The etch step (*O)2SiF2 + HF(g) + HF(g) → (*O)SiF3 + *OH + HF(g) (HF breaking the Si-O back bond, with a second HF as the proton's relay; once the site has reacted with 1 HF) on amorphous SiO$_2$ surface with an OH density of 4.1 nm⁻² (one Si at the site coordinated before the step to F at 1.57 and 1.57 Å and O at 1.61 and 1.61 Å, 1.45 nm² simulation cell) was studied in ωB97M-V//r2SCAN+rVV10 with a CCSD(T) cluster correction (remark: not checked against measurements; one patch of a glass that a learned potential made; one site of one small amorphous model; the surface is metastable, as it has a lower form), where its initial-state coadsorption energy E$_{coads}$ for both molecules (negative values indicate binding) equals -1.08 eV, its ΔE (separated reactants → separated products) equals -0.51 eV, its E(adsorbed products) − E(separated reactants) equals -0.82 eV and its energy of the desorbed gaseous product relative to its adsorbed state equals 0.31 eV. The etch step (*Ge)2(*GeH)Si(OH) + HF(g) + HF(g) → (*Ge)2(*GeH)SiF + HF(g) + H2O(g) (HF replacing OH, with a second HF as the proton's relay) on Si0.5Ge0.5(100), with OH on each dimer's Si and H on its Ge, on alternate sides of the row (at the Si that starts bonded to O at 1.66, Ge at 2.39, Ge at 2.39 and Ge at 2.46 Å, whose 1.66 Å bond breaks, 1.22 nm² cell) was studied in rev-vdW-DF2//r2SCAN+rVV10 (remark: not checked against measurements; one random arrangement of the alloy), where its E(slab with both reactants co-adsorbed) − E(slab) − ΣE(isolated molecules) equals -1.16 eV, its ΔE$_{rxn}$ with reactants and products at infinite separation equals -0.36 eV, its final-state energy relative to the separated reactants (products still adsorbed) equals -1.22 eV and its desorption energy E$_{des}$ of both gas-phase products equals 0.86 eV. Within HSE06-D3(BJ)//r2SCAN+rVV10 with a CCSD(T) cluster correction, the etch step (*Si)2Si(OH)2 + H2O(g) + NH3(g) → (*Si)Si(OH)3 + *SiH + NH3(g) (H2O breaking the Si-Si back bond, with NH3 as the proton's relay; once the site has reacted with 1 H2O) on Si(100) 2×1 with both atoms of every dimer bearing one H (lateral cell area of 1.18 nm²) (remark: not checked against measurements) is found to have an initial-state coadsorption energy E$_{coads}$ for both molecules (negative values indicate binding) of -0.95 eV, a ΔE (separated reactants → separated products) of -0.80 eV, an E(adsorbed products) − E(separated reactants) of -1.29 eV and an energy of the desorbed gaseous product relative to its adsorbed state of 0.49 eV. The etch step *Ti + *OH + HCl(g) + H2O(g) → *Ti-Cl + H2O(g) + H2O(g) (HCl turning OH into H2O, with H2O as the proton's relay) on hydroxylated anatase TiO$_2$(001) bearing 4.7 terminal OH groups per nm² (lateral cell area of 1.28 nm²) was studied in rev-vdW-DF2//r2SCAN+rVV10 (remark: not checked against measurements), where its initial-state coadsorption energy E$_{coads}$ for both molecules (negative values indicate binding) equals -1.10 eV, its ΔE (separated reactants → separated products) equals -0.05 eV, its E(adsorbed products) − E(separated reactants) equals -1.35 eV and its desorption energy of the two gaseous products together equals 1.30 eV. Within rev-vdW-DF2//r2SCAN+rVV10, the etch step (*N)2(*NH)ZrF + HF(g) + H2O(g) → (*N)2ZrF2···*NH2 + H2O(g) (HF adding across the Zr-N back bond (to *NH), with H2O as the proton's relay; Zr in place of the reacting Si atom; the site also has a dative bond to *NH) on β-Si$_3$N$_4$(0001) with 6.0 × 10¹⁴ NH$_2$/cm² and 6.0 × 10¹⁴ NH/cm² (periodic slab with a lateral area of 1.50 nm²) (remark: not checked against measurements) is found to have an E(slab with both reactants co-adsorbed) − E(slab) − ΣE(isolated molecules) of -1.19 eV, a ΔE$_{rxn}$ with reactants and products at infinite separation of -1.57 eV, a final-state energy relative to the separated reactants (products still adsorbed) of -1.84 eV and an energy required to desorb the volatile reaction product of 0.27 eV.